Calculated properties

transition-state theory on rev-vdW-DF2//r2SCAN+rVV10 gives the etch step (*N)3Si(OH) + H2O(g) → (*N)2Si(OH)2 + *NH (H2O breaking the Si-N back bond) on NH2/NH-terminated a-Si3N4 (4.3 NH2 nm⁻², 4.3 NH nm⁻²) (cleavage of the 1.79 Å bond of the Si initially coordinated by O at 1.65 Å and N at 1.73, 1.78 and 1.79 Å, cell area 1.16 nm²) (remark: r2SCAN+rVV10 missed its lab check on barriers; its edge-sharing tetrahedra may be unusually reactive; one patch of a glass that a learned potential made; one site of one small amorphous model; the surface is metastable, as it has a lower form) a log10 of the rate of crossing the barrier in s⁻¹ (from the gas at 1 Torr, per free site, 250 °C) of -0.5, a log10 of the rate of crossing the barrier in s⁻¹ (from the gas at 1 Torr, per free site, 600 °C) of 0.1, a log10 of the rate constant of crossing the barrier in s⁻¹ (from the adsorbed state, 25 °C) of -2.4, a log10 of the rate constant of crossing the barrier in s⁻¹ (from the adsorbed state, 250 °C) of 3.9 and a log10 of the rate constant of crossing the barrier in s⁻¹ (from the adsorbed state, 600 °C) of 7.3.
transition-state theory on r2SCAN+rVV10 gives the reaction Ge-H* + InMe3 → Ge-InMe2* + CH4 (ligand exchange on a hydrogen-ended surface) on Ge(111), with one H on each top Ge atom (1.25 nm² cell) (remark: not checked against measurements) a log10 of the rate of crossing the barrier in s⁻¹ (from the gas at 1 Torr, per free site, 100 °C) of -6.8, a log10 of the rate of crossing the barrier in s⁻¹ (from the gas at 1 Torr, per free site, 200 °C) of -5.4, a log10 of the rate of crossing the barrier in s⁻¹ (from the gas at 1 Torr, per free site, 300 °C) of -4.4, a log10 of the rate of crossing the barrier in s⁻¹ (from the gas at 1 Torr, per free site, 400 °C) of -3.7, a log10 of the rate constant of crossing the barrier in s⁻¹ (from the adsorbed state, 100 °C) of 0.3 and a log10 of the rate constant of crossing the barrier in s⁻¹ (from the adsorbed state, 200 °C) of 2.8.
transition-state theory on RPBE//r2SCAN+rVV10 gives the reaction O-AlMeCl* + H2O2 → O-AlCl(OOH)* + CH4 (co-reactant's ligand exchange; following O-H* + AlMe2Cl → O-AlMeCl* + CH4; the grafted Al is bonded to one O and one OH of the surface) on α-cristobalite SiO2(101) surface with 4.9 single silanol groups/nm² (1.63 nm² supercell) (remark: r2SCAN+rVV10 missed its lab check on barriers) a log10 of the rate of crossing the barrier in s⁻¹ (from the gas at 1 Torr, per free site, 100 °C) of -6.6, a log10 of the rate of crossing the barrier in s⁻¹ (from the gas at 1 Torr, per free site, 200 °C) of -5.1, a log10 of the rate of crossing the barrier in s⁻¹ (from the gas at 1 Torr, per free site, 300 °C) of -4.1, a log10 of the rate of crossing the barrier in s⁻¹ (from the gas at 1 Torr, per free site, 400 °C) of -3.3, a log10 of the rate constant of crossing the barrier in s⁻¹ (from the adsorbed state, 100 °C) of 0.7 and a log10 of the rate constant of crossing the barrier in s⁻¹ (from the adsorbed state, 200 °C) of 3.1.
transition-state theory on HSE06-D3(BJ)//r2SCAN+rVV10 gives the reaction H2(g) + CH3* → H* + CH4(g) (exchange with a surface group; the molecule's H atom bonds to the surface group's C atom, and the rest of the molecule stays on the surface) at a surface Ga atom on otherwise bare GaP(110) surface (with H bonded to a neighboring P, cell area 1.25 nm²) (remark: not checked against measurements) a log10 of the rate of crossing the barrier in s⁻¹ (from the gas at 1 Torr, per free site, 400 °C) of -6.2, a log10 of the rate of crossing the barrier in s⁻¹ (from the gas at 1 Torr, per free site, 550 °C) of -4.6 and a log10 of the rate of crossing the barrier in s⁻¹ (from the gas at 1 Torr, per free site, 700 °C) of -3.4.
transition-state theory on rev-vdW-DF2//r2SCAN+rVV10 gives the etch step CH3F(g) → CH3 (on 2 Cu) + F (on 2 Cu) (CH3F breaking its C-F bond) on uncovered Cu(110) surface (1.08 nm² surface cell) (remark: not checked against measurements; its electronic state is in doubt) a log10 of the rate of crossing the barrier in s⁻¹ (from the gas at 1 Torr, per free site, 25 °C) of -13.0, a log10 of the rate of crossing the barrier in s⁻¹ (from the gas at 1 Torr, per free site, 250 °C) of -5.8, a log10 of the rate of crossing the barrier in s⁻¹ (from the gas at 1 Torr, per free site, 600 °C) of -1.6, a log10 of the rate constant of crossing the barrier in s⁻¹ (from the adsorbed state, 25 °C) of -5.8 and a log10 of the rate constant of crossing the barrier in s⁻¹ (from the adsorbed state, 250 °C) of 2.4.
transition-state theory on rev-vdW-DF2//r2SCAN+rVV10 predicts that the etch step (*Si)3Si(OCH3) + HCl(g) → (*Si)2SiCl(OCH3) + *SiH (HCl breaking the Si-Si back bond) on Si(111), with one H on each top Si atom (1.15 nm² cell) (remark: r2SCAN+rVV10 missed its lab check on barriers) has a log10 of the rate of crossing the barrier in s⁻¹ (from the gas at 1 Torr, per free site, 25 °C) of -19.2, a log10 of the rate of crossing the barrier in s⁻¹ (from the gas at 1 Torr, per free site, 250 °C) of -9.7, a log10 of the rate of crossing the barrier in s⁻¹ (from the gas at 1 Torr, per free site, 600 °C) of -4.5, a log10 of the rate constant of crossing the barrier in s⁻¹ (from the adsorbed state, 25 °C) of -14.7, a log10 of the rate constant of crossing the barrier in s⁻¹ (from the adsorbed state, 250 °C) of -3.1 and a log10 of the rate constant of crossing the barrier in s⁻¹ (from the adsorbed state, 600 °C) of 3.2.
transition-state theory on ωB97M-V//r2SCAN+rVV10 gives the reaction O-GaCl2* + H2O → O-GaCl(OH)* + HCl (co-reactant's ligand exchange; following O-H* + GaCl3 → O-GaCl2* + HCl; the grafted Ga is bonded to one O and one OH of the surface) on hydroxylated bixbyite In2O3(111), with 3.4 bridging OH per nm² (1.78 nm² cell) (remark: r2SCAN+rVV10 missed its lab check on barriers; a lower path may exist; the barrier may be largely the molecule's release from another site; the products lie above the transition state) a log10 of the rate of crossing the barrier in s⁻¹ (from the gas at 1 Torr, per free site, 200 °C) of -0.5, a log10 of the rate of crossing the barrier in s⁻¹ (from the gas at 1 Torr, per free site, 300 °C) of 0.2, a log10 of the rate of crossing the barrier in s⁻¹ (from the gas at 1 Torr, per free site, 400 °C) of 0.7, a log10 of the rate constant of crossing the barrier in s⁻¹ (from the adsorbed state, 100 °C) of -4.1, a log10 of the rate constant of crossing the barrier in s⁻¹ (from the adsorbed state, 200 °C) of -0.2 and a log10 of the rate constant of crossing the barrier in s⁻¹ (from the adsorbed state, 300 °C) of 2.3.
transition-state theory on HSE06-D3(BJ)//r2SCAN+rVV10 gives the reaction GeH4(g) + NH2* → NH(GeH3)* + H2(g) (exchange with a surface group; the molecule's Ge atom gives one of its own H atoms to the leaving group, and takes the surface's) at a surface Al atom on otherwise adsorbate-free AlN(10-10) surface (neighbouring N site occupied by H, cell area 1.23 nm²) (remark: not checked against measurements; a lower path may exist; the reference surface relaxed to a lower form; the surface rearranged as it relaxed) a log10 of the rate of crossing the barrier in s⁻¹ (from the gas at 1 Torr, per free site, 1100 °C) of -3.3, a log10 of the rate of crossing the barrier in s⁻¹ (from the gas at 1 Torr, per free site, 1350 °C) of -1.9, a log10 of the rate of crossing the barrier in s⁻¹ (from the gas at 1 Torr, per free site, 1600 °C) of -0.9, a log10 of the rate constant of crossing the barrier in s⁻¹ (from an intermediate, 1100 °C) of 2.0, a log10 of the rate constant of crossing the barrier in s⁻¹ (from an intermediate, 1350 °C) of 4.0 and a log10 of the rate constant of crossing the barrier in s⁻¹ (from an intermediate, 1600 °C) of 5.5.
transition-state theory on HSE06-D3(BJ)//r2SCAN+rVV10 predicts that the ligand transfer F* + BBr3 → Br* + BFBr2, which hands Br to a top Al atom (originally bonded to 6 F) on α-AlF3(01-12) at its sixfold site (1.92 nm² cell) (remark: r2SCAN+rVV10 missed its lab check on barriers; the products lie above the transition state) has a log10 of the rate of crossing the barrier in s⁻¹ (from the gas at 1 Torr, per free site, 250 °C) of 4.3, a log10 of the rate of crossing the barrier in s⁻¹ (from the gas at 1 Torr, per free site, 350 °C) of 3.7, a log10 of the rate constant of crossing the barrier in s⁻¹ (from the adsorbed state, 150 °C) of 5.8, a log10 of the rate constant of crossing the barrier in s⁻¹ (from the adsorbed state, 250 °C) of 7.2 and a log10 of the rate constant of crossing the barrier in s⁻¹ (from the adsorbed state, 350 °C) of 8.2.